Computed values

Within DFT-r2SCAN, Sc4C2AsS (space group P-6m2) is found to have a number of 3d electrons per scandium atom in filled states of 1.7, a number of 2p electrons per carbon atom in filled states of 3.5, a centroid of the occupied C 2p PDOS (EF = 0) of -1.64 eV, a number of 4s electrons per arsenic atom in filled states of 1.7, a centroid of the occupied As 4s PDOS (EF = 0) of -10.56 eV and a number of 4p electrons per arsenic atom in filled states of 3.8.
Within r2SCAN+rVV10, SrLa4Y3Se8 (space group R-3m) is found to have a number of 5d electrons per lanthanum atom in filled states of 2.2, a number of 4f electrons per lanthanum atom in filled states of 0.2, a centroid of the occupied La 4f PDOS (EF = 0) of -2.32 eV, a number of 4d electrons per yttrium atom in filled states of 2.1, a number of 4p electrons per selenium atom in filled states of 4.6 and a centroid of the occupied Se 4p PDOS (EF = 0) of -4.70 eV.
CaRhPtGa2 (space group I-4m2) was studied in DFT-r2SCAN, where its number of 4p electrons per gallium atom in filled states equals 2.4 and its centroid of the occupied Ga 4p PDOS (EF = 0) equals -3.15 eV.
C9H5ClFNO2S (space group P2_1/c) was studied in r2SCAN+rVV10, where its number of 2p electrons per fluorine atom in filled states equals 5.3 and its F 2p-band center vs. VBM (occupied states) equals -5.88 eV.
Ba2Pt4Zn5 (space group Fmmm) was studied in DFT-r2SCAN, where its number of 5p electrons per barium atom in filled states equals 6.0, its centroid of the occupied Ba 5p PDOS (EF = 0) equals -13.51 eV, its number of 5d electrons per platinum atom in filled states equals 9.4, its centroid of the occupied Pt 5d PDOS (EF = 0) equals -2.94 eV, its number of 3d electrons per zinc atom in filled states equals 10 and its centroid of the occupied Zn 3d PDOS (EF = 0) equals -7.31 eV.
Within DFT-r2SCAN, CsLaO2 (space group P6_3/mmc) is found to have a number of 5p electrons per cesium atom in filled states of 5.9, a Cs 5p-band center vs. VBM (occupied states) of -7.89 eV, a number of 5d electrons per lanthanum atom in filled states of 1.2, a La 5d-band center vs. VBM (occupied states) of -1.32 eV, a number of 4f electrons per lanthanum atom in filled states of 0.2 and a La 4f-band center vs. VBM (occupied states) of -0.51 eV.
Within DFT-r2SCAN, Nb2Fe3Ge (space group P6_3/mmc) is found to have a number of 4d electrons per niobium atom in filled states of 4.4, a centroid of the occupied Nb 4d PDOS (EF = 0) of -2.29 eV, a number of 3d electrons per iron atom in filled states of 6.7, a centroid of the occupied Fe 3d PDOS (EF = 0) of -2.73 eV, a number of 4s electrons per germanium atom in filled states of 1.3 and a centroid of the occupied Ge 4s PDOS (EF = 0) of -9.92 eV.
Within DFT-r2SCAN, Ba3Sr7Ca2 (space group P2/m) is found to have a number of 5p electrons per barium atom in filled states of 6.0 and a centroid of the occupied Ba 5p PDOS (EF = 0) of -14.60 eV.
Within r2SCAN+rVV10, Sr4InS5 (space group I4) is found to have a number of 5s electrons per indium atom in filled states of 1.4, a centroid of the occupied In 5s PDOS (EF = 0) of -4.23 eV, a number of 5p electrons per indium atom in filled states of 1.4, a number of 3p electrons per sulfur atom in filled states of 5.2 and a centroid of the occupied S 3p PDOS (EF = 0) of -2.76 eV.
Mn3ZnCN (space group P-3m1) was studied in DFT-r2SCAN, where its number of 3d electrons per manganese atom in filled states equals 5.5, its centroid of the occupied Mn 3d PDOS (EF = 0) equals -3.25 eV, its number of 3d electrons per zinc atom in filled states equals 10, its centroid of the occupied Zn 3d PDOS (EF = 0) equals -7.42 eV, its number of 2p electrons per carbon atom in filled states equals 3.4 and its centroid of the occupied C 2p PDOS (EF = 0) equals -4.65 eV.
KAu2UI8 (space group P-1) was studied in r2SCAN+rVV10, where its number of 3p electrons per potassium atom in filled states equals 6.0, its K 3p-band center vs. VBM (occupied states) equals -13.40 eV, its number of 5d electrons per gold atom in filled states equals 9.7, its Au 5d-band center vs. VBM (occupied states) equals -3.04 eV, its number of 6d electrons per uranium atom in filled states equals 2.7 and its number of 5f electrons per uranium atom in filled states equals 2.9.
Ba4PdO (space group Cmcm) was studied in DFT-r2SCAN, where its number of 5p electrons per barium atom in filled states equals 5.9, its centroid of the occupied Ba 5p PDOS (EF = 0) equals -14.22 eV, its number of 4d electrons per palladium atom in filled states equals 9.7, its centroid of the occupied Pd 4d PDOS (EF = 0) equals -2.56 eV, its number of 2p electrons per oxygen atom in filled states equals 5.3 and its centroid of the occupied O 2p PDOS (EF = 0) equals -3.76 eV.
Within DFT-r2SCAN, CrNiIr2 (space group Pmmm) is found to have a number of 3d electrons per chromium atom in filled states of 5.0, a centroid of the occupied Cr 3d PDOS (EF = 0) of -2.33 eV, a number of 3d electrons per nickel atom in filled states of 8.7, a centroid of the occupied Ni 3d PDOS (EF = 0) of -2.17 eV, a number of 5d electrons per iridium atom in filled states of 7.9 and a centroid of the occupied Ir 5d PDOS (EF = 0) of -3.47 eV.
Mg3Al5 (space group P63/mmc) was studied in DFT-r2SCAN, where its number of 3p electrons per aluminum atom in filled states equals 2.6 and its centroid of the occupied Al 3p PDOS (EF = 0) equals -3.50 eV.
Within r2SCAN+U+rVV10, Rb2SrMnBr6 (space group Fm-3m) is found to have a number of 4p electrons per rubidium atom in filled states of 6.0, a Rb 4p-band center vs. VBM (occupied states) of -9.81 eV, a number of 3d electrons per manganese atom in filled states of 5.2, a Mn 3d-band center vs. VBM (occupied states) of -2.85 eV, a number of 4p electrons per bromine atom in filled states of 5.7 and a Br 4p-band center vs. VBM (occupied states) of -1.41 eV.
Within DFT-r2SCAN, Cs2PtH4F10 (space group P2_1/c) is found to have a number of 5p electrons per cesium atom in filled states of 6.0, a Cs 5p-band center vs. VBM (occupied states) of -5.10 eV, a number of 5d electrons per platinum atom in filled states of 7.4, a Pt 5d-band center vs. VBM (occupied states) of -3.00 eV, a number of 1s electrons per hydrogen atom in filled states of 0.3 and a H 1s-band center vs. VBM (occupied states) of -6.75 eV.